First-principles data

When the reaction SbH3(g) → SbH2* + H* (dissociative adsorption; SbH2 goes to the Ge atom and H to the Si atom) at the two atoms of one dimer (bare Si and bare Ge) on otherwise H-passivated Si(001)-2×1 surface (2.36 nm² simulation cell) is calculated with transition-state theory on ωB97M-V//r²SCAN+rVV10 (remark: r2SCAN+rVV10 missed its lab check on barriers), the log rate (base 10, s⁻¹ per free site) with the gas at 1 Torr as the initial state, at 400 °C is 4.2, the log rate (base 10, s⁻¹ per free site) with the gas at 1 Torr as the initial state, at 600 °C is 3.7, the log rate (base 10, s⁻¹ per free site) with the gas at 1 Torr as the initial state, at 800 °C is 3.4, the log rate (base 10, s⁻¹ per free site) with the gas at 1 Torr as the initial state, at 1000 °C is 3.2, the log10 of the rate constant in s⁻¹ from the adsorbed state at 400 °C is 8.4 and the log10 of the rate constant in s⁻¹ from the adsorbed state at 600 °C is 9.2.